DFT results

Compound & Functional & Remark & Segregation energy from its most stable site in bulk Cu (negative if bound) [eV] \\
\hline
intergranular diffusion of B along the Σ5 (210)[001] symmetrical tilt boundary in fcc Cu & RPBE & the same calculation in r2SCAN missed its lab check & -1.25 \\